First-principles data

Calculations on triclinic Fe5P4O16 (space group P-1) with r2SCAN meta-GGA yield a ΔEf of -2.04 eV atom⁻¹. With r2SCAN+rVV10, we obtain for tetragonal Pd2Nb5 (space group I4/mmm) a ΔEf of -0.19 eV atom⁻¹.